Crystal	Symmetry	Case	Method	Remark	Principal ¹⁷O hyperfine value (smallest in size) [MHz]	Principal ¹⁷O hyperfine value (middle in size) [MHz]	Principal ¹⁷O hyperfine value (largest in size) [MHz]	Core-polarization part of the isotropic ¹⁷O hyperfine coupling [MHz]
monoclinic HfO2	-	complex formed by N at the O position and Ta at the Hf position, charge -1, spin 1/2, on the O site with 4 Hf at a mean 2.20 Å, about C1 symmetry, nucleus: O with 2 Hf at 2.01 to 2.14 Å and 1 Ta at 2.05 Å, 2.05 Å from the atom with the most spin	DFT-HSE06	-	-4.53	6.88	8.62	1.50
MgO	Fm-3m	B on Mg's site next to Ga on Mg's site, charge +1, spin 1/2, about Cs symmetry, nucleus: O with 1 B at 1.53 Å and 5 Mg at 2.09 to 2.39 Å, 1.53 Å from the atom with the most spin	DFT-HSE06	this charge is never the stable one	-57.9	-58.4	-76.6	2.89
α-Al2O3	R-3c	Sc on Al's site, charge -1, spin 1/2, about C1 symmetry, nucleus: O with 3 Al at 1.81 to 1.95 Å and 1 Sc at 2.19 Å, 2.19 Å from the atom with the most spin, the 2nd highest in isotropic coupling's size of 3 such	DFT-HSE06	-	-5.24	-5.64	-10.5	0.56